Calculated properties

Formula, Space group, System, Method, D(E) averaged from about 0.4 eV below to about 0.4 eV above E_F [states/eV per atom]
Nb₄AlC₂As, "P6̄m2, No. 187", "Alᵢ⁰, 32-site supercell", SG4, 0.387
TiNbAl2, P4/mmm, "Ta substituting for Nb, 1 in 8", r²SCAN, 0.561
La2NbIr4Ge3, P-4m2, -, PBEsol, 0.616
Pt-Au-Ag compound PtAu₈Ag₆, "R3̄, No. 148", "Pt_{Au}⁰ (next to 5 Ag, 7 Au and 1 Pt), 30-site supercell", LDA, 0.295